DFT results

When an In atom (bonded to 5 O at 2.05 to 2.16 Å) in amorphous In-Ga oxide (In:Ga = 1:2) (defect-free, quenched sample 6) is calculated with LAK on r²SCAN geometries (remark: such values missed their lab check, which had only other elements; a learned potential made the glass), the ¹¹⁵In C_Q is 79 MHz. We ran GGA-PBEsol on the La-vacancy pair (La_B–V_B) in cubic BN (at the energy minimum of the migration path) (remark: not checked against measurements) and found that its relaxation volume of the defect with charge -3, electron chemical potential at the VBM is 24.2 Å3 and its relaxation volume of the defect with charge -3, electron chemical potential at the CBM is 22.9 Å3. When GaSe monolayer, free-standing, with one top-side Se point vacancy and one Sc atom is calculated with HSE06+rVV10 on r²SCAN+rVV10 geometries (remark: not checked against measurements; may not be converged; a trap on the path costs more to leave; from below, a trap on the path costs more to leave; leaving the opening costs more), the E_b(top→bottom) through the sheet, referenced to the landing site is 0.86 eV and the penetration barrier from below, relative to the landing site is 0.05 eV. We ran r²SCAN on HSE06 geometries on Mg on Hf's site next to Y on Hf's site in monoclinic HfO2 (space group P21/c) (charge 0, spin 1/2, about C1 symmetry, nucleus: Hf with 7 O at 2.05 to 2.29 Å, 2.29 Å from the atom with the most spin) (remark: the isotropic part lacks core polarization) and found that its ¹⁷⁷Hf isotropic hyperfine parameter a_iso is -8.49 MHz and its ¹⁷⁷Hf anisotropic hyperfine parameter b (A∥ = a + 2b) is 0.26 MHz. We ran r²SCAN on a Ga atom (bonded to 4 O; 2.78 Å from the defect) at interstitial H (charge -1; as a hydroxyl; nearest metals Zn at 2.3 Å, Zn at 2.4 Å, In at 2.5 Å, Zn at 2.7 Å and Ga at 2.8 Å) in amorphous phase of In-Ga-Zn-O with 5:1:3 cation stoichiometry (remark: not checked against measurements; a learned potential made the glass; the structure isn't a minimum in HSE06; it may ionize in a larger cell; metals trap two of the electrons, and in HSE06 such forms are almost never as stable as charge +1; includes a lasting rearrangement of the glass; without the cell's charged background, about 0.2 eV higher per unit of positive charge; with the core hole its sign may differ) and found that its Ga 1s BE shift (initial state only) vs. mean Ga BE of the defect-free film is 0.03 eV and its initial-state Ga 1s core-level shift (CLS) from the same atom's binding energy in the pristine structure is -0.14 eV. We ran HSE06 at r²SCAN's lattice on Sc on Ga's site next to Si on Ga's site in wurtzite GaN (space group P63mc) (charge +1, C1 symmetry, local vibrational mode: the 2nd highest of 7, mainly a stretch of N-Si) and found that its harmonic wavenumber ν̃ is 795 1/cm. We ran PBE0-D3(BJ)//ωB97X-D3(BJ) on the reactant complex of the gas-phase ligand exchange Ni(CH2CHCH2)Cp + Al(N(CH3)2)3 → Ni(N(CH3)2)Cp + Al(CH2CHCH2)(N(CH3)2)2 (2S+1 = 1) (remark: not checked against measurements) and found that its enthalpy at 298 K with respect to the infinitely separated reactants is -30.5 kJ/mol. When Sn on Ga's site next to a vacancy of Ga in zinc-blende GaAs (space group F-43m) (charge -1, spin 1/2, about C1 symmetry, nucleus: As with 3 Ga at 2.45 to 2.46 Å, with the most spin) is calculated with DD-PBE0 on HSE06 geometries (remark: probably depends on the cell's size; sensitive to the k-mesh; rough, as it's sensitive to the k-mesh), the ⁷⁵As NQCC is 52.6 MHz.